When the (110) surface of VFe (space group Pm-3m) (12.0 Å film) is calculated with GGA-PBEsol, the average nearest-neighbour interatomic distance is 2.401 angstrom, the z_max − z_min of the slab's atomic positions is 10.15 angstrom and the shortest nearest-neighbor distance is 2.284 angstrom.
When the (112̄0) surface plane of ScAl₃N₄ (scandium aluminum nitride) (space group P3m1) (6.4 Å thick film) is calculated with r²SCAN, the average nearest-neighbour interatomic distance is 1.851 angstrom, the z_max − z_min of the slab's atomic positions is 5.268 angstrom and the shortest nearest-neighbor distance is 1.787 angstrom.
We ran GGA-PBEsol on the (100) surface plane of Pd₂GeSi (space group Pmn2₁) (7.0 Å thick film) and found that its average nearest-neighbour interatomic distance is 2.406 angstrom, its z_max − z_min of the slab's atomic positions is 5.146 angstrom and its shortest nearest-neighbor distance is 2.339 angstrom.
We ran GGA-PBEsol on the (100) surface of TiW4 (space group C2/m) (6.4 Å film) and found that its average nearest-neighbour interatomic distance is 2.587 angstrom, its z_max − z_min of the slab's atomic positions is 4.794 angstrom and its shortest nearest-neighbor distance is 2.543 angstrom.
We ran GGA-PBE on the (100) surface plane of Ti₃VCN (space group Imm2) (8.1 Å thick film) and found that its average nearest-neighbour interatomic distance is 2.008 angstrom, its z_max − z_min of the slab's atomic positions is 6.396 angstrom and its shortest nearest-neighbor distance is 1.923 angstrom.
We ran GGA-PBE on the (10-10) surface of WMoC2 (space group P-3m1) (5.1 Å film) and found that its average nearest-neighbour interatomic distance is 2.110 angstrom, its z_max − z_min of the slab's atomic positions is 3.769 angstrom and its shortest nearest-neighbor distance is 2.099 angstrom.
We ran GGA-PBEsol on a (001) thin film of YS (yttrium monosulfide) (about 11 Å thick, with scandium in place of the outermost yttrium) and found that its average nearest-neighbour interatomic distance is 2.607 angstrom, its z_max − z_min of the atomic positions is 8.320 angstrom and its distance from a substituted site to the nearest host atom in the film is 2.477 angstrom.
We ran GGA-PBEsol on the (110) surface plane of L21 LaCu₂In (4.8 Å thick film) and found that its average nearest-neighbour interatomic distance is 2.689 angstrom, its z_max − z_min of the slab's atomic positions is 2.964 angstrom and its shortest nearest-neighbor distance is 2.603 angstrom.
We ran GGA-PBEsol on the (112̄0) surface plane of Al₂CO (aluminum monoxycarbide) (space group R3m) (9.7 Å thick film) and found that its average nearest-neighbour interatomic distance is 1.876 angstrom, its z_max − z_min of the slab's atomic positions is 8.474 angstrom and its shortest nearest-neighbor distance is 1.808 angstrom.
We ran GGA-PBE on the (001) surface plane of KNa₂AuO₂ (potassium sodium gold oxide) (space group Pnnm) (7.9 Å thick film) and found that its average nearest-neighbour interatomic distance is 2.210 angstrom, its z_max − z_min of the slab's atomic positions is 5.938 angstrom and its shortest nearest-neighbor distance is 2.037 angstrom.
We ran GGA-PBEsol on the (112̄0) surface plane of TiBi₂AlO₆ (titanium bismuth aluminum oxide) (space group R3̄) (11.1 Å thick film) and found that its average nearest-neighbour interatomic distance is 1.936 angstrom, its z_max − z_min of the slab's atomic positions is 10.62 angstrom and its shortest nearest-neighbor distance is 1.750 angstrom.
We ran GGA-PBEsol on the (100) surface of TiTaGe2Si2 (space group C2) (8.5 Å film) and found that its average nearest-neighbour interatomic distance is 2.555 angstrom, its z_max − z_min of the slab's atomic positions is 6.770 angstrom and its shortest nearest-neighbor distance is 2.522 angstrom.
When a (001) film of MgAg2 (about 10 Å thick ({0001} on the underlying hexagonal axes), with Hg for the outermost Ag) is calculated with GGA-PBEsol (remark: doubtful: the cells may differ in a second way, such as a distortion that only some of them made, so their differences needn't come from the stated change), the average nearest-neighbour interatomic distance is 2.848 angstrom, the z_max − z_min of the atomic positions is 7.839 angstrom and the distance from a substituted site to the nearest host atom in the film is 2.881 angstrom.
When the (010) surface plane of La-Au compound LaAu (space group Cmcm) (17.0 Å thick film) is calculated with r²SCAN, the average nearest-neighbour interatomic distance is 3.141 angstrom, the z_max − z_min of the slab's atomic positions is 14.58 angstrom and the shortest nearest-neighbor distance is 3.089 angstrom.
When the (001) surface of tetragonal BaO2 (space group I4/mmm) (10.3 Å film) is calculated with r²SCAN, the average nearest-neighbour interatomic distance is 1.879 angstrom, the z_max − z_min of the slab's atomic positions is 8.334 angstrom and the shortest nearest-neighbor distance is 1.479 angstrom.
We ran PBE+D3(BJ) on a nanosheet of CuSnO₂ (copper tin oxide) (space group P4mm) (3L) and found that its average nearest-neighbour interatomic distance is 2.030 angstrom, its z_max − z_min of the atomic positions is 9.940 angstrom and its average spacing between adjacent layers is 4.207 angstrom.
We ran DFT-LDA on the (100) surface of BiYO2Te (space group I4mm) (5.8 Å film) and found that its average nearest-neighbour interatomic distance is 2.373 angstrom, its z_max − z_min of the slab's atomic positions is 5.076 angstrom and its shortest nearest-neighbor distance is 2.078 angstrom.
When the (001) surface plane of B20 osmium monosilicide (7.1 Å thick film) is calculated with GGA-PBEsol, the average nearest-neighbour interatomic distance is 2.388 angstrom, the z_max − z_min of the slab's atomic positions is 5.514 angstrom and the shortest nearest-neighbor distance is 2.340 angstrom.
When the (101̄0) surface plane of hcp palladium (space group P6₃/mmc) (14.1 Å thick film) is calculated with GGA-PBEsol, the average nearest-neighbour interatomic distance is 2.690 angstrom, the z_max − z_min of the slab's atomic positions is 12.18 angstrom and the shortest nearest-neighbor distance is 2.671 angstrom.
We ran PBE+D3(BJ) on a sheet of InSbSe3 (space group R3m) (2 layers) and found that its average nearest-neighbour interatomic distance is 2.771 angstrom, its z_max − z_min of the atomic positions is 15.83 angstrom and its average spacing between adjacent layers is 9.259 angstrom.
We ran GGA-PBE on the (11-20) surface of NaLiAl2S4 (space group P3m1) (5.8 Å film) and found that its average nearest-neighbour interatomic distance is 2.302 angstrom, its z_max − z_min of the slab's atomic positions is 5.178 angstrom and its shortest nearest-neighbor distance is 2.113 angstrom.
We ran r²SCAN on the (100) surface plane of W-Mo compound W₅Mo₂ (space group Fmmm) (4.7 Å thick film) and found that its average nearest-neighbour interatomic distance is 2.545 angstrom, its z_max − z_min of the slab's atomic positions is 3.120 angstrom and its shortest nearest-neighbor distance is 2.466 angstrom.
When the (100) surface of WMo2 (space group Fmmm) (6.3 Å film) is calculated with r²SCAN, the average nearest-neighbour interatomic distance is 2.571 angstrom, the z_max − z_min of the slab's atomic positions is 4.447 angstrom and the shortest nearest-neighbor distance is 2.527 angstrom.
We ran GGA-PBE on the (11-20) surface of CuInS2 (space group P3m1) (5.9 Å film) and found that its average nearest-neighbour interatomic distance is 2.332 angstrom, its z_max − z_min of the slab's atomic positions is 4.322 angstrom and its shortest nearest-neighbor distance is 2.249 angstrom.
We ran GGA-PBEsol on the (111) surface plane of Na₂O (sodium oxide) (space group Fm3̄m) (16.0 Å thick film) and found that its average nearest-neighbour interatomic distance is 2.396 angstrom, its z_max − z_min of the slab's atomic positions is 14.40 angstrom and its shortest nearest-neighbor distance is 2.395 angstrom.
When a nanosheet of TiPtSe₂STe is calculated with GGA-PBEsol, the average nearest-neighbour interatomic distance is 2.439 angstrom, the z_max − z_min of the atomic positions is 3.315 angstrom, the unit-cell parameter a is 3.571 angstrom, the unit cell dimension b is 5.989 angstrom, the average distance from Se to its 3 nearest neighbors is 2.530 angstrom and the average distance from S to its 3 nearest neighbors is 2.384 angstrom.
We ran GGA-PBEsol on the (100) surface plane of MgFeF₄ (magnesium iron fluoride) (space group Cmmm) (13.3 Å thick film) and found that its average nearest-neighbour interatomic distance is 1.979 angstrom, its z_max − z_min of the slab's atomic positions is 12.78 angstrom and its shortest nearest-neighbor distance is 1.879 angstrom.
When the (112̄0) surface plane of Cd₂SeTe (space group P3m1) (6.7 Å thick film) is calculated with r²SCAN, the average nearest-neighbour interatomic distance is 2.658 angstrom, the z_max − z_min of the slab's atomic positions is 5.045 angstrom and the shortest nearest-neighbor distance is 2.584 angstrom.
When the (100) surface of TaMoC2 (space group Imm2) (5.9 Å film) is calculated with GGA-PBEsol, the average nearest-neighbour interatomic distance is 2.084 angstrom, the z_max − z_min of the slab's atomic positions is 4.302 angstrom and the shortest nearest-neighbor distance is 1.998 angstrom.
We ran r²SCAN on the (0001) surface of SnO2 (space group P3221) (10.4 Å film) and found that its average nearest-neighbour interatomic distance is 1.941 angstrom, its z_max − z_min of the slab's atomic positions is 8.175 angstrom and its shortest nearest-neighbor distance is 1.919 angstrom.
We ran GGA-PBEsol on the (110) surface of thortveitite-type Cd2As2O7 (space group C2/m) (10.9 Å film) and found that its average nearest-neighbour interatomic distance is 1.803 angstrom, its z_max − z_min of the slab's atomic positions is 10.02 angstrom and its shortest nearest-neighbor distance is 1.692 angstrom.
We ran GGA-PBEsol on the (001) surface plane of NbW₂Si₆ (niobium tungsten silicide) (space group Fmmm) (20.5 Å thick film) and found that its average nearest-neighbour interatomic distance is 2.590 angstrom, its z_max − z_min of the slab's atomic positions is 18.38 angstrom and its shortest nearest-neighbor distance is 2.509 angstrom.